formation of cyclo[CH$_{2}$CH$_{2}$CH$_{2}$CHCH]* and H* from cyclo[CH$_{2}$CH$_{2}$CH$_{2}$CH$_{2}$CH]* on the Mo(321) facet; harmonic transition-state theory on RPBE//rev-vdW-DF2; lg(k$_{fwd}$/s⁻¹) at 200 °C: 11.3; lg(k$_{fwd}$/s⁻¹) at 300 °C: 11.6; lg(k$_{fwd}$/s⁻¹) at 400 °C: 11.8; log10 of the backward rate constant in site⁻¹ s⁻¹ at 300 °C and unit coverages: 8.0
a-InGaZnO (In:Ga:Zn = 1:3:2), O atom (bonded to 2 Ga and 1 Zn; 3.01 Å from the defect) at an O vacancy holding one H (charge -1; as H on metal; the missing O was bonded to 1 In, 1 Ga and 1 Zn; nearest metals Zn at 1.8 Å, In at 2.3 Å, Ga at 2.8 Å, Zn at 3.2 Å and Ga at 3.5 Å); r²SCAN (remark: such values missed their lab check; a learned potential made the glass; metals trap two of the electrons, and in HSE06 such forms are almost never as stable as charge +1; includes a lasting rearrangement of the glass); C_Q(¹⁷O): 5.54 MHz; electric-field-gradient (EFG) asymmetry η: 0.46
P42/nmc-phase HfO$_{2}$ whose cation sites are 6.25% Y and whose O sites are 1.56% vacant, the vacancies compensating the dopant, clamped to the polar phase's (111) plane at -3% biaxial strain, in its own lowest orientation, one quasi-random Hf30Y2O63 cell; r2SCAN+rVV10 (remark: this method missed its lab check; the tetragonal cell is distorted, and is tetragonal only on average); tr(ε^S)/3 (static, relative): 23.1; static permittivity normal to the film at fixed strain, with its fourfold axis at about 55° to the film's normal: 24.1; smallest principal static relative permittivity, strain-clamped: 16.2; intermediate principal static dielectric constant (strain-clamped): 25.3; largest eigenvalue of the static dielectric tensor at fixed strain: 27.9
Mg-doped polar orthorhombic ZrO$_{2}$ (Pca2₁) with Mg on 3.12% of cation sites and charge-compensating vacancies on 1.56% of O sites, (001) film at -3% biaxial strain, one quasi-random Zr31MgO63 cell, uniform polarization reversal with oxygen crossing the cation planes, through Pbcm; LDA (remark: not checked against measurements); end-point energy difference of the switching path (final minus initial) at fixed dopant arrangement: -0.1 meV per formula unit; spontaneous polarization P$_{s}$ (half the switched charge along c): 65.4 μC/cm²
Lu-doped polar orthorhombic HfO$_{2}$ (Pca2₁) with Lu on 18.8% of cation sites and charge-compensating vacancies on 4.69% of O sites, stress-free, one quasi-random Hf26Lu6O61 cell, single domain, axis 1 the long one and 3 along the polarization as counted from fluorite; PBEsol (remark: not checked against measurements; the polar phase is strongly distorted; a more distorted form of the stress-free polar phase is lower); piezoelectric tensor component d$_{33}$: 0.3 pm/V; piezoelectric tensor component d$_{31}$: 3.7 pm/V; piezoelectric tensor component d$_{32}$: -1.5 pm/V; piezoelectric tensor component d$_{15}$: 7.0 pm/V; piezoelectric tensor component d$_{24}$: 15.8 pm/V; effective d33,f of a film clamped by its substrate, along c: 0.74 pm/V
gaseous SnCl2 in the saturated vapor over solid SnCl2, chain structure, space group Pnma, 4 formula units per primitive cell; PBE0-D4//rev-vdW-DF2 (remark: the same calculation in rev-vdW-DF2 missed its lab check on differences between like compounds; melting and decomposition are ignored; the crystal's vibrations may need more k-points); mole fraction in the saturated vapor at a total pressure of 1 Torr: 0.91
quartz (silicon(IV) oxide) (P3$_{2}$21), pair made of a Zr dopant on a Si site and a C dopant on an O site, charge +2, C1 symmetry; RPBE at r2SCAN's lattice; bond length r(C–O) in the defect centre: 1.278 Å
the gas-phase dissociative electron attachment e⁻ + CF3CHFCF3 → CF3CHF⁻ + CF3, parent molecule: 1,1,1,2,3,3,3-heptafluoropropane; r2SCAN-D4//ωB97X-D3(BJ) (remark: not checked against measurements); 0 K thermochemical threshold energy: 2.31 eV
the aqueous cleavage of the As-O bond of As(OH)2-OAs(OH)2 (a cluster model of the native oxide of a III-V compound of As) by OH⁻, 3 further explicit waters, etchant at 1 mol/L, a second alternative to the lowest path found, dissociative path; ωB97M-V/SMD//B3LYP-D4 (remark: this method missed its lab check; rough, as a constrained structure stands in for a saddle); overall free-energy barrier ΔG‡ (25 °C, largest climb from the reactants or any earlier minimum): 66.2 kJ/mol
gas-phase dissociative ionization e⁻ + Zr(NCO)(OMe)3 → Zr(NCO)(OMe)2⁺ + OCH3 + 2 e⁻; r2SCAN-D4//ωB97X-D3(BJ) (remark: not checked against measurements); 0 K thermochemical threshold energy: 11.01 eV
Ge-Si oxidation reaction of GeH$_{2}$(OH)-SiH$_{3}$ (a molecular model of SiGe) with aqueous peroxyacetic acid, 3 further explicit waters, etchant at 1 mol/L, multistep oxidation; LC-ωPBE-D3(BJ)/SMD//B3LYP-D4 (remark: this method missed its lab check); relative Gibbs energy of the pre-reactive complex (25 °C, separated reactants as zero): 22.2 kJ/mol; ΔG‡(TS1) vs. separated reactants (Si–O formation, 25 °C): 78.9 kJ/mol; relative Gibbs energy of the intermediate (bond unbroken, 25 °C, separated reactants = 0): 68.0 kJ/mol; Gibbs energy of the second transition state relative to the separated reactants (Ge-O forms, Ge-Si breaks, O-O breaks and 2 H transfers, 25 °C): 101.7 kJ/mol; Gibbs free energy of the product complex relative to the separated reactants at 25 °C: -431.2 kJ/mol
the gas-phase dissociation NbF5(C2H4)⁺ (in loosely held pieces) → NbF4(C2H4)⁺ + F; ωB97M-V//ωB97X-D3(BJ) (remark: not checked against measurements; DFT may falsely share the charge between the ion's pieces); dissociation energy (T = 0 K): 2.76 eV